CoSi<sub>2</sub>(111) (Si-terminated)/WC-type TaN(0001) (N-terminated) CSL interface with Cl in place of Co, one solute atom per 0.86 nm², matched at 7:12 surface cells, rotated by 10.9°, TaN strained by -2.2% and -2.2%
functional: RPBE
remark: not checked against measurements; an idealized interface, with no sites tried inside the TaN; a lower structure may exist; the clean interface may be only metastable
E<sub>seg</sub> at the most stable segregation site, relative to a substitutional site in bulk CoSi<sub>2</sub> (negative if bound): -1.33 eV

Si-site Cu at the coincidence heterointerface of CoSi<sub>2</sub>(111) (Si termination) with Ti(0001), substituting on the most compressed Si site, one solute atom per 0.86 nm², matched at 7:12 surface cells, rotated by 10.9°, Ti strained by -2.2% and -2.2%
functional: r2SCAN
remark: not checked against measurements; an idealized interface, with no sites tried inside the Ti; the partner has distorted; the host has moments that may be an artifact; the interface was relaxed in a higher electronic state
segregation energy relative to a substitutional site in bulk CoSi<sub>2</sub> (negative = favorable segregation): -0.31 eV

zinc substituting for cobalt at the coincidence interface between Si-terminated CoSi<sub>2</sub>(111) and β-Si<sub>3</sub>N<sub>4</sub>(0001), one solute atom per 0.49 nm², matched at 4:1 surface cells, rotated by 0°, Si3N4 strained by -1.2% and -1.2%
functional: RPBE
remark: not checked against measurements; an idealized interface, with no sites tried inside the Si3N4; depends on the coverage, as the cell is narrow
E<sub>seg</sub> at the most stable segregation site, relative to a substitutional site in bulk CoSi<sub>2</sub> (negative if bound): -0.83 eV